DFT results

Task: estimate the r2SCAN+rVV10//rev-vdW-DF2 result for Al(C2H5)2(EtCp) adsorbed on Al-terminated RuAl(100) (remark: the same calculation in rev-vdW-DF2 missed its lab check).
Answer: adsorption energy, with more negative values meaning stronger binding -1.73 eV and formation energy referenced to solid Al and gas-phase CH$_4$ and H$_2$ 9.21 eV

Q: What does r2SCAN+rVV10 give for rocksalt-structured GaN with 12.5% of its cation sites taken by Mg and 12.5% by Hf (fully relaxed, single Ga$_{36}$Mg$_6$Hf$_6$N$_{48}$ SQS)?
A: The volume/cation is 19.60 Å3.

Q: What does rev-vdW-DF2 give for SiH2(NEt2)2 adsorbed on bare Mo(110) (coverage 0.65 per nm², intact) (remark: at best metastable, as a reacted form is lower in r2SCAN+rVV10)?
A: The shortest Si-Mo bond length between adsorbate and surface is 2.49 Å.

Task: estimate the PBEsol on r2SCAN+rVV10 geometries result for a free-standing ZrO$_2$ slab (parent phase: monoclinic P21/c, orientation: (111), cation layers: 5) (after replacement of 4 O with 4 NH per 49 Å² on each of the two surfaces) (remark: not checked against measurements; sensitive to the arrangement of H).
Answer: absolute electrostatic potential energy difference between the vacuum regions on either side of the slab 0.00 eV

Task: estimate the DLPNO-CCSD(T)/CBS//B3LYP-D4 plus ωB97M-V/SMD solvation result for aqueous Si-Cl bond hydrolysis in the halogen-etched Si model cluster SiH(SiH$_3$)$_2$-Cl (associative reaction in pure water with 3 more waters included explicitly) (remark: this method missed its lab check; no saddle was found, so a constrained structure stands in for it).
Answer: ΔG‡(TS1) vs. separated reactants (Si–O formation, 25 °C) 29.3 kJ/mol

Q: What does DFT-PBEsol give for layered hexagonal ZnO doped with 16.7 cat% Mg, held flat (ε$_{xx}$ = ε$_{yy}$ = -1% referred to the wurtzite phase's (0001) plane, one SQS realization, Zn$_{40}$Mg$_8$O$_{48}$) (remark: not checked against measurements)?
A: The energy difference from the wurtzite film, E − E$_{film}$(wurtzite) is 273.1 meV per formula unit.

Q: What does DFT-r2SCAN give for the Zn$_\text{Sn}$ defect in rutile SnO$_2$ (in the q = -2 charge state)?
A: The distance between Zn and its 2 nearest O neighbours is 2.09 Å, the Zn–O bond-stretching force constant (2 nearest O neighbours) is 2.2 eV/Å², the distance from Zn to each of its 3rd to 6th closest O neighbors is 2.11 Å and the spring constant for stretching between zinc and the 3rd to 6th closest oxygen atoms is 1.7 eV/Å².

Q: What does PBEsol (partly with r2SCAN force constants) + T-matrix and Boltzmann transport give for the P$_\text{O}$ defect in α-Al$_2$O$_3$ (P shifted off its lattice site (interstitial-like, adjacent vacancy), net defect charge +5, no phonon scattering by carriers, direction-averaged) (remark: the same calculation in r2SCAN missed its lab check on dopants that give free carriers; the defect's scattering is probably a little low)?
A: The κ$_{ph}$ (T = 300 K, n$_{def}$ = 1 × 10¹⁷ cm⁻³) is 36.4 W/(m K), the κ$_L$ at 300 K with 1 × 10¹⁸ defects/cm³ is 36.1 W/(m K), the 300 K lattice thermal conductivity at a defect density of 1E19 cm-3 is 33.5 W/(m K), the lattice heat conductivity for 1 × 10²⁰ defects per cubic centimetre at 300 K is 22.0 W/(m K) and the lattice thermal conductivity (LTC) with 1 × 10^21 defects/cm^3 at T = 300 K is 9.74 W/(m K).

Task: estimate the HSE06 (partly with r2SCAN force constants) + T-matrix and Boltzmann transport result for H on P's site in zinc-blende InP in F-43m (neutral, H relaxed off the site, like an interstitial beside a vacancy, 1e20 defects/cm³) (remark: the same calculation in r2SCAN missed its lab check).
Answer: mode-averaged phonon-defect scattering rate at 0.5 THz with only the interatomic force constants (IFCs) perturbed 0.15 ns⁻¹, mode-averaged phonon-defect scattering rate at 1 THz with only the interatomic force constants (IFCs) perturbed 4.8 ns⁻¹, mode-averaged phonon-defect scattering rate at 1.5 THz with only the interatomic force constants (IFCs) perturbed 93 ns⁻¹, mode-averaged phonon-defect scattering rate at 2 THz with only the interatomic force constants (IFCs) perturbed 62 ns⁻¹ and mode-averaged phonon-defect scattering rate at 3 THz with only the interatomic force constants (IFCs) perturbed 82 ns⁻¹

Q: What does DFT-r2SCAN give for wurtzite AlN alloyed with Mg and Ge at 4.17% and 4.17% of the cation sites, respectively (fully relaxed, single Al$_{44}$Mg$_2$Ge$_2$N$_{48}$ SQS)?
A: The stiffened longitudinal acoustic velocity along c is 10.88 km s⁻¹.

Q: What does rev-vdW-DF2 give for surface-bound NH$_3$ on aluminum-terminated θ-CuAl$_2$(001) (remark: this method missed its lab check)?
A: The adsorption energy, with more negative values meaning stronger binding is -0.91 eV.

Task: estimate the rev-vdW-DF2//r2SCAN+rVV10 result for the etch step H(g) → H (on its neighbour Si), with the surface's Si-Si parted (the first reaction of H• near the Si-Si back bond of (*Si)2(*SiCl)SiCl) on Cl-terminated Si(100)-(2×1), one Cl per dimer atom (in-plane supercell area: 1.18 nm2) (remark: r2SCAN+rVV10 missed its lab check on barriers; a lower path may exist; another bond may react more easily; semilocal DFT tends to lower or remove radicals' barriers; the saddle may be that of another motion).
Answer: intrinsic activation energy (relative to the adsorbed reactant) 0.02 eV, energy of the TS referenced to the separated reactants -0.04 eV, reverse activation barrier, E$_a$,rev 1.06 eV and effective barrier, defined as the largest rise from any state to a later state 0.02 eV